DFT results

When NaGeP (#198) is calculated with HSE06, the calculated band gap is 1.7 eV.
When FeMo(SO4)3 (#146) is calculated with r²SCAN, the net magnetic moment is 0.1 μB/atom.
When beta-Si3N4 (#176) is calculated with r²SCAN, the net magnetic moment is 0.0 μB/atom.
We ran r²SCAN on TlYbI3 (#148) and found that its density is 5.22 g/cm³, its energy above competing phases is 22 meV/atom and its cohesive energy is 2.91 eV/atom.
When LiCoO2 (#12) is calculated with r²SCAN, the largest atomic moment is 2.43 μB, the magnetisation is 0.36 T and the lead of parallel spins over the best other order is 17 meV per magnetic atom.
We ran r2SCAN+U on MgCoF5 (#15) and found that its largest atomic moment is 3.12 μB, its magnetisation is 0.00 T and its lead of parallel spins over the best other order is -14 meV per magnetic atom.
When Lu2Co3Si (#194) (NM calculation) is calculated with r²SCAN, the density is 10.78 g/cm³, the cohesive energy is 4.97 eV/atom and the states at Fermi level is 0.746 per eV per atom.
We ran PBEsol+DMFT at 600 K, paramagnetic on KCoO2 (#129) (double counting: following, kelvin: 600) and found that its paramagnet's gap by DMFT is 2.5 eV, its paramagnet's largest lasting local moment along one axis by DMFT is 3.6 μB and its largest instantaneous local moment along one axis by DMFT is 3.68 μB.
When BaGe (P212121) is calculated with PBE, the calculated band gap is 0.0 eV.
We ran r2SCAN+rVV10 on PbCr2O8 (#164) and found that its formation energy is -1.5 eV/atom.
When KBiFe2O5 (#123) is calculated with r2SCAN+U, the formation energy is -1.6 eV/atom.
We ran HSE06 on LiPO3 (#122) and found that its net magnetic moment is 0.0 μB/atom.
When Lu2Ni3Si (#194) is calculated with PBE, the net magnetic moment is 0.0 μB/atom.
When Pd2OCl2 (#141) is calculated with r2SCAN+rVV10, the formation energy is -0.6 eV/atom.
When Ho2O3 (#167) is calculated with r²SCAN (remark: 4f moments left out), the net magnetic moment is 0.0 μB/atom.
We ran PBE on Rh3Te (#129) and found that its net magnetic moment is 0.1 μB/atom.